DFT results

Q: What does AM05 give for Hf7ZrAl4 [Cm, monoclinic]?
A: The DOS within ~0.4 eV of EF is 0.715 states/eV per atom.

Task: estimate the r2SCAN+SOC result for MoRh2Si [P4/mmm, tetragonal].
Answer: DOS within ~0.4 eV of EF 0.590 states/eV per atom

Task: estimate the r2SCAN+SOC result for In3B4P4As3 [R3m, rhombohedral].
Answer: DOS within ~0.4 eV of EF 0.172 states/eV per atom

Q: What does DFT-HSE06 give for TiNbNi8Ga2 [P-1] (remark: doubtful: the average over energy may be far from the value at the Fermi level itself, and can even change the other way)?
A: The DOS within ~0.4 eV of EF is 0.423 states/eV per atom.